First-principles data

Formula & System & Theory & Remark & Energy change on moving the solute from a substitutional site in bulk Rh to the most stable segregation site [eV] \\
\hline
Rh (fcc) sigma-3 (112)[1$\bar{1}$0] symmetric tilt grain boundary containing Zn & one solute atom per 0.71 nm² & RPBE & the same calculation in r2SCAN missed its lab check & -0.10 \\